DFT results

r2SCAN+rVV10 predicts that the (100) surface plane of Ba-Ag-Au-Bi compound BaAgAuBi2 (P2_1/m) (Au-terminated, with Ba beneath) has a tensile surface stress averaged over directions of 0.8 N/m. r²SCAN gives the (001) surface of Cu2Si (Immm) (ending in Cu over Si) a tensile surface stress averaged over directions of 1.5 N/m.